Computed values

| Compound | Space group | System | Functional | Remark | Surface energy per unit area [J/m^2] | measured |
|---|---|---|---|---|---|---|
| YCu | Pm-3m | (110) surface, 9.8 Å film | GGA-PBE | - | 1.05 | - |
| hafnium titanate (HfTiO4) | Pmc2_1 | (110) face, 7.1 Å film | GGA-PBE | doubtful: it includes the strain energy of another functional's geometry | 0.45 | - |
| (11-20) CoFeNi surface | P3m1 | 5.0 Å film | EAM (force field) | - | 2.03 | - |
| (010) TaW6 surface | Fmmm | 9.0 Å film | EAM (force field) | - | 2.47 | - |
| (001) LiZn surface | Fd-3m | 8.9 Å film | PBE+D3(BJ) | doubtful: it includes the strain energy of another functional's geometry | 1.29 | - |
| CdZnS2 | R3m | (11-20) surface, 3.9 Å film | MACE-MPA-0 (machine-learned potential) | - | 0.25 | - |
| RhCu | P-6m2 | (11-20) surface, 5.3 Å film | SevenNet-0 (machine-learned potential) | - | 1.83 | - |
| (010) NbW surface | Cmmm | 4.6 Å film | PET-OMat-S (machine-learned potential) | - | 2.54 | - |
| (001) B20 manganese silicide surface | P2_13 | 6.8 Å film | GGA-PBE | - | 2.04 | - |
| bismuth triselenide (Bi2Se3) | Pnma | (001) face, 11.4 Å film | GGA-PBEsol | - | 0.28 | - |
| (010) SSeZn2 surface | Cm | 5.8 Å film | LDA | doubtful: it includes the strain energy of another functional's geometry | 0.64 | - |
| (11-20) BrCu2Se surface | R3m | 5.8 Å film | rSCAN | doubtful: it includes the strain energy of another functional's geometry | 0.34 | - |
| (10-10) 4H-zinc(II) sulfide surface | - | 16.7 Å film | GGA-PBE | - | 0.51 | - |
| CoNiGeSi | Pmc21 | (010) surface, 11.6 Å film | GGA-PBEsol | - | 2.22 | - |
| cobalt metal (Co) | Fm-3m | (001) face, 13.9 Å film | PET-OMat-S (machine-learned potential) | - | 2.60 | Co (Fm-3m): mean surface energy 2.282 J/m² (high temperature, near melting point) |
| θ-Al2O3 | C2/m | (100) surface, 11.5 Å film | GGA-PBE | doubtful: it includes the strain energy of another functional's geometry | 0.65 | Al2O3 (phase not stated): mean surface energy 0.905 J/m² (face) |
| (001) Al3Ru2 surface | I4/mmm | 14.4 Å film | GGA-PBE | - | 1.29 | - |
| HfTa2Nb2C5 | Cm | (010) surface, 6.7 Å film | GGA-PBE | doubtful: it includes the strain energy of another functional's geometry | 1.58 | - |
| (010) AlIn2N4Sc surface | Cm | 8.5 Å film | GGA-PBEsol | - | 1.55 | - |
| (100) FeB-type hafnium monosilicide surface | Pnma | 10.4 Å film | PW91 | doubtful: it includes the strain energy of another functional's geometry | 2.39 | - |
| Na3LiI4 | R-3m | (10-10) surface, 5.2 Å film | WC | doubtful: it includes the strain energy of another functional's geometry | 0.22 | - |
| (11-20) BiSb3 surface | R3m | 8.8 Å film | GGA-PBEsol | - | 0.40 | - |
| In2SiS | R3m | (11-20) surface, 8.5 Å film | r2SCAN+rVV10 | doubtful: it includes the strain energy of another functional's geometry | 0.54 | - |
| (100) AgHfTi surface | I4mm | 6.1 Å film | GGA-PBEsol | - | 1.95 | - |